Computed values

Calculations on C1 Ge2 O6 [C222, orthorhombic] with MACE-MPA-0+D3(BJ) (machine-learned potential) yield a formation enthalpy of -1.42 eV per atom. Calculations on a free-standing 2D crystal of Hf2 S3 Se3 Ti1 with DFT (PBE) yield an a of 6.299 Å, a mean NN distance of 2.522 Å, a thickness between the outermost atoms of 2.992 Å, a minimum first-shell coordination distance d_min of Ti of 2.474 Å and a maximum distance from Ti to its first-shell neighbors of 2.584 Å. Calculations on Ir2Cu3Al3 [P-6m2] (at 4 GPa) with DFT (PBE) yield a DOS within ~0.2 eV of E_F of 0.405 states/eV per atom. Calculations on 8H-ZnS [P63mc] (+1.6% biaxial strain in the (0001) plane, other dimensions held) with DFT (PBE) yield a m_h* (harmonic average over directions) of 0.367 mₑ, an E(ε) − E(0) of 4.561 meV per atom and an average in-plane normal stress (+ tensile, − compressive) of 2.467 GPa. As measured, unstrained ZnS (phase not stated) has a hole mass of 0.58 m_e (300 K, zincblende and wurtzite not distinguished).